First-principles data

## SnF4 (bulk) (I4/mmm), etch reaction SnF4(s) + 2 Hdmae(g) → SnF2(dmae)2(g) + 2 HF(g) (dmae = 2-dimethylaminoethoxide)
RPBE//r2SCAN+rVV10 results
remark: only r2SCAN+rVV10 has a lab check's verdict
total reaction energy per atom removed: 0.09 eV

## α-AlF3(01-12) at its sixfold site, reaction Al* + 3 F* + CO(g) → Al vacancy + AlF3(CO)(g) at a top Al atom (originally bonded to 6 F), 1.92 nm² cell
rev-vdW-DF2//r2SCAN+rVV10 results
remark: not checked against measurements
total reaction energy per atom removed: 4.17 eV

## fluorinated rutile SnO2(110) (9.3 F/nm²), reaction Sn* + 4 F* + HNMe2(g) → Sn vacancy + SnF3(NMe2)(g) + HF(g) at a top Sn atom (originally bonded to 5 O and 1 F), surface unit cell of 1.29 nm²
r2SCAN+rVV10 results
remark: this method missed its lab check on which materials etch; sensitive to the slab's thickness
total reaction energy per atom removed: 6.28 eV

## chlorinated monoclinic HfO2(-111), with 9.2 Cl per nm², reaction Hf* + 4 Cl* + 4 NH3(g) → Hf vacancy + Hf(NH2)4(g) + 4 HCl(g) at a top Hf atom (originally bonded to 4 O and 3 Cl), 1.31 nm² cell
RPBE//r2SCAN+rVV10 results
remark: r2SCAN+rVV10 missed its lab check on which materials etch; includes the strain of a crowded layer; may include a rearrangement of the surface
total reaction energy per atom removed: 1.69 eV

## CuCl(110) surface, reaction Cu* + Cl* + CNCH3(g) → Cu vacancy + CuCl(CNCH3)(g) at a top Cu atom (originally bonded to 3 Cl), surface unit cell of 1.60 nm²
ωB97M-V//r2SCAN+rVV10 results
remark: not checked against measurements; the whole slab distorted, so it may not be the real surface
total reaction energy per atom removed: 0.62 eV

## HfF4(100) surface, reaction Hf* + 4 F* + 2 Hdmae(g) → Hf vacancy + HfF2(dmae)2(g) + 2 HF(g) (dmae = 2-dimethylaminoethoxide) at a top Hf atom (originally bonded to 6 F), surface unit cell of 1.52 nm²
HSE06-D3(BJ)//r2SCAN+rVV10 results
remark: r2SCAN+rVV10 missed its lab check on which materials etch
total reaction energy per atom removed: 2.95 eV

## ZnF2(110) surface, reaction Zn* + 2 F* + H2O(g) → Zn vacancy + ZnF(OH)(g) + HF(g) at a top Zn atom (originally bonded to 5 F), surface unit cell of 1.65 nm²
RPBE//r2SCAN+rVV10 results
remark: r2SCAN+rVV10 missed its lab check on which materials etch
total reaction energy per atom removed: 2.12 eV

## amorphous SiO2 with a free OH coverage of 1.4 per nm², reaction Si* + 4 Htfac(g) → Si vacancy holding 4 H + Si(tfac)4(g) (tfac = trifluoroacetylacetonate) at a top Si atom (originally bonded to 4 O), surface unit cell of 1.45 nm²
HSE06-D3(BJ)//r2SCAN+rVV10 results
remark: r2SCAN+rVV10 missed its lab check on which materials etch; a state may be metastable; another Si also takes a fifth neighbour, which the equation doesn't show; one patch of a glass that a learned potential made; the site is in a strained three-membered ring; the surface is metastable, as it has a lower form
total reaction energy per atom removed: -1.29 eV

## PdCl2 (bulk) (Pnnm), etch reaction PdCl2(s) + CH3OH(g) → PdCl(OCH3)(g) + HCl(g)
HSE06-D3(BJ)//r2SCAN+rVV10 results
remark: only r2SCAN+rVV10 has a lab check's verdict
total reaction energy per atom removed: 3.61 eV

## CoCl2(10-14) slab with one more CoCl2 unit, reaction Co* + 2 Cl* + 2 N2H4(g) → CoCl2(N2H4)2(g) at the added Co atom (originally bonded to 4 Cl), surface unit cell of 1.49 nm²
rev-vdW-DF2//r2SCAN+rVV10 results
remark: not checked against measurements; another spin state is close in energy; its electronic state is in doubt
total reaction energy per atom removed: -1.08 eV

## GaF3(01-12) slab with one more GaF3 unit, reaction Ga* + 3 F* + 2 C2H6(g) → GaF(C2H5)2(g) + 2 HF(g) at the added Ga atom (originally bonded to 6 F), surface unit cell of 2.01 nm²
ωB97M-V//r2SCAN+rVV10 results
remark: r2SCAN+rVV10 missed its lab check on which materials etch
total reaction energy per atom removed: 4.43 eV

## amorphous ZrF4, reaction Zr* + 4 F* + SiBr4(g) → Zr vacancy + ZrF3Br(g) + SiFBr3(g) at a top Zr atom (originally bonded to 6 F), surface unit cell of 1.39 nm²
HSE06-D3(BJ)//r2SCAN+rVV10 results
remark: r2SCAN+rVV10 missed its lab check on which materials etch; one site of one small amorphous model
total reaction energy per atom removed: 2.45 eV

## BaF2(111) surface, reaction Ba* + 2 F* + 2 Al(CH3)3(g) → Ba vacancy + Ba(CH3)2(g) + 2 AlF(CH3)2(g) at a top Ba atom (originally bonded to 7 F), surface unit cell of 1.48 nm²
r2SCAN+rVV10 results
remark: this method missed its lab check on which materials etch
total reaction energy per atom removed: 7.47 eV

## YF3(010) surface, reaction Y* + 3 F* + 3 SiI4(g) → Y vacancy + YI3(g) + 3 SiFI3(g) at a top Y atom (originally bonded to 8 F), surface unit cell of 1.66 nm²
r2SCAN+rVV10 results
remark: this method missed its lab check on which materials etch
total reaction energy per atom removed: 5.10 eV

## Fe(110) carrying one adatom, reaction Fe* + 2 HCl(g) + 2 N2H4(g) → FeCl2(N2H4)2(g) + H2(g) at the added Fe atom (originally bonded to 4 Fe), surface unit cell of 1.44 nm²
r2SCAN+rVV10 results
remark: not checked against measurements
total reaction energy per atom removed: -2.54 eV

## fluorinated bixbyite In2O3(111), with 3.4 F per nm², reaction In* + 3 F* + 2 THF(g) → In vacancy + InF3(THF)2(g) at a top In atom (originally bonded to 3 O and 3 F), 1.78 nm² cell
ωB97M-V//r2SCAN+rVV10 results
remark: not checked against measurements
total reaction energy per atom removed: 4.30 eV

## MnCl2(10-14), reaction Mn* + 2 Cl* + CF3COOH(g) → Mn vacancy + MnCl(CF3COO)(g) + HCl(g) at a top Mn atom (originally bonded to 5 Cl), 1.58 nm² cell
r2SCAN+rVV10 results
remark: this method missed its lab check on which materials etch
total reaction energy per atom removed: 3.01 eV

## LaCl3(10-10), reaction La* + 3 Cl* + 2 CF3COOH(g) → La vacancy + LaCl(CF3COO)2(g) + 2 HCl(g) at a top La atom (originally bonded to 8 Cl), 1.96 nm² cell
r2SCAN+rVV10 results
remark: this method missed its lab check on which materials etch
total reaction energy per atom removed: 4.50 eV

## HfO2(-111) (monoclinic, fluorinated surface, 18.3 F/nm²), reaction Hf* + 4 F* + 2 H(Me2amd)(g) → Hf vacancy + HfF2(Me2amd)2(g) + 2 HF(g) (Me2amd = N,N'-dimethylacetamidinate) at a top Hf atom (originally bonded to 6 F; already out on the surface, 6.3 Å from its lattice site), after surface restructuring, in a cell of 1.31 nm²
rev-vdW-DF2//r2SCAN+rVV10 results
remark: r2SCAN+rVV10 missed its lab check on which materials etch; the surface has many rebuilt forms, and lower ones may exist; the surface is metastable, as it has a lower form
total reaction energy per atom removed: 2.73 eV

## MgF2(110), reaction Mg* + 2 F* + 2 THF(g) → Mg vacancy + MgF2(THF)2(g) at a top Mg atom (originally bonded to 5 F), 1.58 nm² cell
ωB97M-V//r2SCAN+rVV10 results
remark: not checked against measurements
total reaction energy per atom removed: 3.58 eV

## bulk FeF3 (R-3c), etch reaction FeF3(s) + 3 Hacac(g) → Fe(acac)3(g) + 3 HF(g)
HSE06-D3(BJ)//r2SCAN+rVV10 results
remark: only r2SCAN+rVV10 has a lab check's verdict; another spin state is close in energy
total reaction energy per atom removed: 1.45 eV

## NiF2(110), reaction Ni* + 2 F* + 2 H(Me2amd)(g) → Ni vacancy + Ni(Me2amd)2(g) + 2 HF(g) (Me2amd = N,N'-dimethylacetamidinate) at a top Ni atom (originally bonded to 5 F), 1.20 nm² cell
rev-vdW-DF2//r2SCAN+rVV10 results
remark: r2SCAN+rVV10 missed its lab check on which materials etch; its electronic state is in doubt
total reaction energy per atom removed: 2.87 eV

## clean (100) surface of CaO, reaction Ca* + 2 HCl(g) + 2 CO(g) → Ca vacancy holding 2 H + CaCl2(CO)2(g) at a top Ca atom (originally bonded to 5 O), surface unit cell of 1.37 nm²
r2SCAN+rVV10 results
remark: not checked against measurements
total reaction energy per atom removed: -0.70 eV

## CdF2 (bulk) (Fm-3m), etch reaction CdF2(s) + 2 CO(g) → CdF2(CO)2(g)
rev-vdW-DF2//r2SCAN+rVV10 results
remark: only r2SCAN+rVV10 has a lab check's verdict
total reaction energy per atom removed: 2.18 eV